Computed values

## C1 Mg2 in Fm-3m, -2.4% uniaxial strain along [001]
PBE0@PBE results
theoretical band gap: 1.94 eV

## La1 Zn2 in Imma, +1.6% biaxial strain in the (001) plane, other dimensions held
r2SCAN meta-GGA results
theoretical band gap: 0.00 eV

## Ge1 O3 Ti1 in R-3
DFT (PBE) results
theoretical band gap: 1.46 eV

## Li1 Mn1 Se1 Te1 in Cm, +3% uniaxial strain along [100]
DFT-LDA results
theoretical band gap: 0.00 eV

## Au1 Ga1 S2 in P3m1
HSE06 hybrid DFT results
theoretical band gap: 0.00 eV

## Ni3Sn-type Mg3Cd
PW91 results
theoretical band gap: 0.00 eV

## Cr6ZnGeC2 in P4/mmm
revPBE results
theoretical band gap: 0.00 eV

## S8 Ta1 V1 in P422
DFT (PBE) results
theoretical band gap: 0.00 eV